Simulation summary

HSEsol run on SnO2 (No. 137) finished: calculated energy gap = 2.31 eV; vs observed: SnO2 (phase not stated): band gap 3.5 eV (before swift heavy ion irradiation)
DFT-PBEsol run on SrAl2ZrO6 (No. 44) (remark: doubtful) finished: direction-averaged hole mass m_h (harmonic mean) = 1.239 m0